Computed values

Formula & Case & Functional & Remark & Result \\
\hline
RhBi contact to diamond(110) & - & r2SCAN with HSE06 band edges & this method failed its lab check & n-type SBH 4.26 eV; p-type SBH 1.04 eV \\
Sc$_5$Ge$_3$(10-10) (P6$_3$/mcm)/CaSnO$_3$(01-12) (R-3) interface & - & r2SCAN+rVV10 & this method failed a lab check: work of separation & work of separation 3.04 J/m^2 \\
Ge_Si at the ZrSi$_2$(010)/Si(001) interface & 1.69·10¹⁴ at./cm² & hybrid DFT (HSE06) & the contact is strongly strained; an idealized interface; the same calculation in r2SCAN failed its lab check & ΔE$_{seg}$ (bulk Si → interface) -0.11 eV; segregation energy from bulk ZrSi$_2$ 0.00 eV; solute partitioning energy from silicon into ZrSi$_2$ -0.11 eV \\
monolayer BiOCl on Re(0001) & - & r2SCAN+rVV10 with HSE06 band edges & this method failed a lab check: a barrier's change between two contacts, against spectra & p-type SBH 3.834 eV \\
GaN/In$_{0.125}$Al$_{0.6875}$Ga$_{0.1875}$N grown on GaN(0001) & - & HSE06 + SOC & - & theoretical energy gap of GaN 3.223 eV \\
Pnma PrScO3(100) on Fd-3m ZnAl2O4(110) & - & r2SCAN+rVV10 & - & work of separation 2.98 J/m^2; minimum interfacial distance 1.79 Å; dipole potential step across the interface -1.46 eV \\
WC(10-10) (P-6m2)/CdSe(100) (F-43m) interface & - & r2SCAN+rVV10 & - & minimum interfacial distance 1.94 Å; dipole potential step across the interface 0.98 eV \\
Pm-3n V3Ge(110) on Fm-3m Mg2Sn(110) & - & r2SCAN+rVV10 & - & minimum interfacial distance 2.71 Å; dipole potential step across the interface -0.10 eV \\
MoTe$_2$(001) (P2$_1$/m)/ZnSnF$_6$(01-12) (R-3) interface & - & r2SCAN+rVV10 with HSE06 band edges & this method failed a lab check: a barrier's change between two metals on one substrate & n-type SBH 0.18 eV; p-type SBH 6.14 eV \\
ZrN(100)/single-layer WSe$_2$ & - & r2SCAN+rVV10 with HSE06 band edges & this method failed a lab check: a barrier's change between two contacts, against spectra & n-type SBH 0.238 eV; p-type SBH 1.512 eV \\
CuZn(110) on Sr2TiO4(001) (K2NiF4 structure) & - & r2SCAN+rVV10 with HSE06 band edges & - & n-type SBH 1.41 eV \\
La$_3$Cd on amorphous HfO$_2$ & - & r2SCAN with HSE06 band edges & a learned potential made the glass; doubtful & p-type SBH 4.616 eV \\
ZrSiO$_4$(100) (I4$_1$/amd)/TaC(100) (Fm-3m) interface & - & r2SCAN+rVV10 & an idealized interface; this method failed its lab check & relaxed-ion inverse interface capacitance -1.5 m²/F; relaxed-ion EOT penalty -0.5 Å \\
Pd(111) (Fm-3m)/FeBO$_3$(0001) (R-3c) interface & - & r2SCAN+rVV10 with HSE06 band edges & this method failed a lab check: a barrier's change between two metals on one substrate & n-type SBH 1.02 eV; p-type SBH 2.72 eV \\
MoB contact to BAs(001) & - & r2SCAN with HSE06 band edges & this method failed its lab check & n-type SBH 1.42 eV; p-type SBH 0.34 eV \\
MgIn contact to 6H-SiC(0001) & - & r2SCAN with HSE06 band edges & this method failed its lab check & n-type SBH 1.46 eV; p-type SBH 1.45 eV \\